HSE06 hybrid DFT gives Brᵢ diffusion in argutite (GeO₂) (path: the lowest for long-range travel, charge -1) (remark: a rival form or path lies close; not checked against measurements) a minimum eigenvalue of ΔPij = Pij(saddle) − ⟨Pij(ground state)⟩, averaged over orientations, P being the elastic dipole tensor (positive for expansion) of -14.0 eV, a middle principal value of the elastic dipole difference between the transition state and the orientational average of the ground state, positive for expansion of 3.4 eV and a largest eigenvalue of ΔPij = Pij(saddle) − ⟨Pij(ground state)⟩ averaged over orientations (positive for lattice expansion) of 5.8 eV.